RbIrS2 in R3m, #160 by PBEsol -> C13 41.41 GPa, C33 103.3 GPa, C44 31.85 GPa, Poisson's ratio (Hill) 0.274, longitudinal sound speed in the polycrystalline material 4.389 km s⁻¹, polycrystalline shear wave velocity 2.448 km s⁻¹
Mo2Al in P-3m1, #164 by PBEsol -> C13 119.4 GPa, C33 388.5 GPa, C44 73.87 GPa, polarization-averaged intraband plasma energy 5.887 eV, Drude plasma frequency for light polarized in the basal plane 6.201 eV, ωp ∥ c 5.203 eV
B2NP in I-42d, #122 by PBEsol -> C13 126.2 GPa, C33 462.4 GPa, C44 258.8 GPa, Poisson's ratio (Hill) 0.146, Vickers hardness (empirical model) 34.01 GPa, longitudinal sound speed in the polycrystalline material 12.93 km s⁻¹
In2Ga2AlP5 in I-4m2, #119 by r2SCAN -> C13 59.36 GPa, C33 120.9 GPa, C44 58.22 GPa, Poisson's ratio (Hill) 0.261, Vickers hardness (empirical model) 6.853 GPa, longitudinal sound speed in the polycrystalline material 5.855 km s⁻¹
Al3P2As in P3m1, #156 by PBEsol -> C13 43.66 GPa, C33 157.9 GPa, C44 38.53 GPa, Poisson's ratio (Hill) 0.273, Vickers hardness (empirical model) 6.612 GPa, longitudinal sound speed in the polycrystalline material 7.023 km s⁻¹
SrLiBi in P63/mmc, #194 by optB88-vdW -> C13 17.67 GPa, C33 45.41 GPa, C44 27.92 GPa, Poisson's ratio (Hill) 0.174, longitudinal sound speed in the polycrystalline material 3.450 km s⁻¹, polycrystalline shear wave velocity 2.166 km s⁻¹
MoMn4 in I4/m, #87 by PBEsol -> C13 234.2 GPa, C33 300.9 GPa, C44 129.9 GPa, largest single-site spin moment (m_max) 1.113 μ_B, Poisson's ratio (Hill) 0.348, longitudinal sound speed in the polycrystalline material 6.482 km s⁻¹
ScZrZn2 in P4/mmm by HSE06 -> C13 74.95 GPa, C33 128.0 GPa, C44 81.63 GPa, Poisson's ratio (Hill) 0.272, longitudinal sound speed in the polycrystalline material 5.181 km s⁻¹, polycrystalline shear wave velocity 2.898 km s⁻¹
CsNa2I3 in P-3m1, #164 by LDA -> C13 17.95 GPa, C33 31.88 GPa, C44 15.73 GPa, Poisson's ratio (Hill) 0.311, longitudinal sound speed in the polycrystalline material 2.726 km s⁻¹, polycrystalline shear wave velocity 1.428 km s⁻¹
Na2GeMoN4 in I-4, #82 by PBEsol -> C13 61.63 GPa, C33 96.52 GPa, C44 52.03 GPa, Poisson's ratio (Hill) 0.278, longitudinal sound speed in the polycrystalline material 5.715 km s⁻¹, polycrystalline shear wave velocity 3.171 km s⁻¹
HgAlPSe in R3m, #160 by PBEsol -> C13 46.05 GPa, C33 136.4 GPa, C44 24.03 GPa, Poisson's ratio (Hill) 0.322, longitudinal sound speed in the polycrystalline material 4.217 km s⁻¹, polycrystalline shear wave velocity 2.163 km s⁻¹
NaAg2Cl3 in I4/mmm by HSE06 -> C13 27.64 GPa, C33 54.36 GPa, C44 9.66 GPa, Poisson's ratio (Hill) 0.363, longitudinal sound speed in the polycrystalline material 3.410 km s⁻¹, polycrystalline shear wave velocity 1.582 km s⁻¹
ScTiCuGa in P4mm, #99 by PBEsol -> C13 106.1 GPa, C33 137.6 GPa, C44 76.87 GPa, polarization-averaged intraband plasma energy 2.821 eV, Drude plasma frequency for light polarized in the basal plane 3.031 eV, ωp ∥ c 2.346 eV
MgCd4Te5 in R3m by PBEsol -> C13 27.40 GPa, C33 64.86 GPa, C44 11.72 GPa, Poisson's ratio (Hill) 0.348, longitudinal sound speed in the polycrystalline material 3.277 km s⁻¹, polycrystalline shear wave velocity 1.581 km s⁻¹
MgHg2Zn2Te5 in I-4m2, #119 by PBEsol -> C13 36.88 GPa, C33 58.08 GPa, C44 22.12 GPa, Poisson's ratio (Hill) 0.333, longitudinal sound speed in the polycrystalline material 3.227 km s⁻¹, polycrystalline shear wave velocity 1.614 km s⁻¹
Al5As2Sb3 in R3m by PBEsol -> C13 32.16 GPa, C33 116.5 GPa, C44 28.23 GPa, Poisson's ratio (Hill) 0.271, Vickers hardness (empirical model) 4.832 GPa, longitudinal sound speed in the polycrystalline material 5.004 km s⁻¹